Calculations on Hf3ZrNb2N6 (No. 156) with PET-MAD-S 1.6 (machine-learned potential) yield a formation energy from the elements of -1.69 eV atom⁻¹. Calculations on Al4P3As (Amm2) with PBEsol+D3(BJ) yield a formation energy from the elements of -0.47 eV atom⁻¹. Calculations on CdAgPO4 (Cmcm) with MACE-MPA-0+D3(BJ) (machine-learned potential) yield a formation energy from the elements of -1.70 eV atom⁻¹. Calculations on CaMgCl4 (No. 123) with DFT-LDA yield a formation energy from the elements of -2.20 eV atom⁻¹. Calculations on Mo2Ti2CN (No. 6) with MACE-MPA-0 (machine-learned potential) yield a formation energy from the elements of -0.70 eV atom⁻¹. Calculations on In4Ga3P7 (No. 160) with PBE+D3 (remark: doubtful: it includes the strain energy of another functional's geometry) yield a formation energy from the elements of -0.30 eV atom⁻¹. Calculations on ordered SnS1.5Se0.5 (No. 156) with rev-vdW-DF2 yield a formation energy from the elements of -0.20 eV atom⁻¹. With MACE-MPA-0 (machine-learned potential), we obtain for O3-type NaCrS2 (No. 166) a formation energy from the elements of -0.94 eV atom⁻¹.